compound; case; method; remark; lg(r_net / s⁻¹) per site, competing pathways excluded, T = 150 °C; lg(r_net / s⁻¹) per site, competing pathways excluded, T = 250 °C; lg(r_net / s⁻¹) per site, competing pathways excluded, T = 350 °C
non-crystalline SiO2 with 4.1 surface OH groups per square nanometer; "reaction O-[C3H9Si]* + InCp → O-In* + [C3H9Si]C5H5 (InCp = (cyclopentadienyl)indium) at a full inhibitor layer of (dimethylamino)trimethylsilane (bound by SiMe3(NMe2) + H* → SiC3H9* + C2H7N; 2.8 per nm²), less one molecule per cell,, 1.45 nm² cell, gas at 10 Pa"; transition-state theory on HSE06-D3(BJ)//r2SCAN+rVV10; "not checked against measurements; one patch of a glass that a learned potential made; the slab has a lower form; with estimated vibrations"; -24.1; -19.4; -16.1